NaAgF2 (No. 166); HSE06; calculated minimum direct band gap 5.06 eV
RbZn4AsP2 (No. 123); HSE06; calculated minimum direct band gap 0.96 eV; ρ_calc 4.61 g/cm^3; energy relative to competing phases 11 meV per atom
MgTiO2(OH)2 (No. 6); r²SCAN; calculated minimum direct band gap 3.56 eV
cubic perovskite AgMgF3 (No. 221); HSE06; calculated minimum direct band gap 4.90 eV; ρ_calc 5.11 g/cm^3; energy relative to competing phases 12 meV per atom
Ca3La2Ge3O12 (No. 230); HSE06; calculated minimum direct band gap 4.78 eV
Rb2Se2 (No. 189); HSE06; calculated minimum direct band gap 2.19 eV
MgMo2O7 (No. 14); HSE06; calculated minimum direct band gap 5.11 eV
NaLiCu2Te2 (P-4m2); HSE06; calculated minimum direct band gap 1.72 eV; ρ_calc 5.53 g/cm^3